First-principles data

With HSE06@PBE, we obtain for CdMg3S2Se2 in P3m1 a calculated energy gap of 2.64 eV.
With HSE06+D3(BJ), we obtain for Sb2Te3 in R-3m (+0.5% biaxial strain in the (0001) plane) (remark: doubtful: the step to a band edge, which was taken from another method's bands, may not hold here) a calculated energy gap of 0.00 eV. When unstrained Sb2Te3 (rhombohedral, R-3m) is measured, the band gap is 0.3 eV.
With rev-vdW-DF2, we obtain for PbSeSnTe in R3m (-3.6% uniaxial strain along [0001]) an average transverse strain of 1.277 %.
Calculations on BiClTe in P6_3mc (+0.75% uniaxial strain along [0001]) with r²SCAN+D3(BJ) yield a min. optical phonon freq. at Γ (imag. as negative) of 18.26 cm^-1.
With DFT-r2SCAN, we obtain for HoPtSb in F-43m a cell volume per atom of 23.9 Å³ per atom.
With GW (G0W0 from PBE), we obtain for antifluorite Mg2Si a calculated energy gap of 0.62 eV. In the lab, Mg2Si (Fm-3m) shows a band gap of 0.77 eV (antifluorite, 0 K).
With DFT-r2SCAN, we obtain for CoAg3Cu2Sn6 in P-3m1 a density of states within about 0.4 eV of the Fermi energy of 0.421 states/eV per atom.
Calculations on AgAsMnS3 in Cc with DFT-PBE (remark: not the ground state) yield a mean Mn-site bond distance (CN = 4) of 2.424 Å.
Calculations on MnFe4Co3 in Cmm2 with WC yield a net magnetic moment μ of 2.07 μ_B/atom.
With SevenNet-0 (machine-learned potential), we obtain for O6RuSr2Ti in P4/mmm a cell volume per atom of 12.4 Å³ per atom.
With DFT-r2SCAN, we obtain for S7SeVW3 in P3m1 (remark: doubtful: it includes the strain energy of another functional's geometry) a formation energy of -0.89 eV per atom.
Calculations on Al2CuRu in Cmme with WC yield a density of states within about 0.2 eV of the Fermi energy of 0.483 states/eV per atom.
Calculations on IrRu in P4/mmm with DFT-PBEsol yield a min. optical phonon freq. at Γ (imag. as negative) of 158.3 cm^-1.
Calculations on HfO6RuSn2 in Fm-3m with MACE-MPA-0 (machine-learned potential) yield a cell volume per atom of 13.4 Å³ per atom.
Calculations on an ultrathin sheet of BiGeSbTe4 with DFT-PBEsol yield an electron effective mass of 0.09 m_e.
With BLYP, we obtain for Fe3NNi in Pm-3m (-0.75% uniaxial strain along [110]) a total density of states (TDOS) at E_F of 0.921 states/eV per atom, a spin polarisation near the Fermi level of -55.54 % and a maximum local spin moment of 2.297 μB.